Calculated properties

At the r2SCAN+rVV10 level, the (02-21) surface of TlCu3In6SiTe13 in R3 (remark: may be polar) shows a surface energy γ of 0.48 J/m^2.
At the perturbation theory (r2SCAN) level, Sc3Hf2Pt2Au3Sn5 in Imm2, orthorhombic (temperature: 300, bands: hse06, carriers: holes, doping: 19) shows an ion-clamped dielectric constant passed to AMSET of 16.7.
According to r2SCAN with independent particles and G0W0's gap, where absorption reaches 1 per μm, Ca6NbO8 in Cmmm, orthorhombic (gap: G0W0, wavelength: 589, thickness: 500) (remark: by direct transitions alone, 1.15 eV above the indirect gap) has an E(α = 1 μm⁻¹) of 3.08 eV.
According to DFT-r2SCAN, LaTiO2N in I212121 has a formation energy per atom of -2.99 eV atom⁻¹.
According to DFT-r2SCAN, LiTaO2 in P63/mmc, hexagonal has a K0 of 176 GPa.
According to G0W0@r2SCAN, CaO2 in P3121 (gap: G0W0) has a computed minimum direct G0W0 band gap without excitonic effects of 7.06 eV.
At the DFT-PBEsol level, KPtIr2O6 in Cmmm shows a cell volume per atom of 11.9 A^3/atom.
According to DFT-r2SCAN, MgFe3Al2Si2N8 in P-4, tetragonal (remark: the magnetic order is undecided) has a largest atomic magnetic moment of 3.35 μ_B, a magnetisation μ0M of 0.27 T, a magnitude of the spin polarisation P at the Fermi energy of 100 % and an E(lowest non-FM order) − E(FM) of -282 meV per magnetic atom.